First-principles data

Q: What does r2SCAN meta-GGA give for NaMg2AlSeS3 (Cm) (ε_biax = -1% in the (010) plane)?
A: The strain energy is 0.733 meV atom⁻¹ and the average in-plane stress (tensile positive) is -0.473 GPa.

Q: What does EAM (force field) give for TaMo8 (I4/mmm) (+1.5% (100) biaxial strain, out-of-plane dimension fixed)?
A: The strain energy is 12.74 meV atom⁻¹ and the average in-plane stress (tensile positive) is 8.282 GPa.

Task: estimate the PET-OMat-S (machine-learned potential) result for CeAuGe (P63mc) (ε_biax = -2.4% in the (11-20) plane).
Answer: strain energy 11.37 meV atom⁻¹ and average in-plane stress (tensile positive) -3.437 GPa

Task: estimate the rVV10 result for tetradymite-type Bi2Te2Se (uniaxially strained by +1.5% along [1-100], zero transverse strain).
Answer: strain energy 1.689 meV atom⁻¹ and uniaxial stress σ (positive in tension) 1.042 GPa